Simulation summary

* TlCuF$_3$ (thallium copper fluoride) (I4/mcm), neutral Cu vacancy, supercell size: 30 atoms: HSE N(E) within ~0.4 eV of E$_F$ 0.229 states/eV per atom
* YHf$_5$N$_6$ (yttrium hafnium nitride) (C2/m): optB88-vdW N(E) within ~0.4 eV of E$_F$ 0.305 states/eV per atom
* Y$_2$Pt$_9$Sb (yttrium platinum antimonide) (P4/mmm): HSE N(E) within ~0.4 eV of E$_F$ 0.375 states/eV per atom
* Y$_6$As$_5$S (C2/m): r²SCAN N(E) within ~0.4 eV of E$_F$ 0.166 states/eV per atom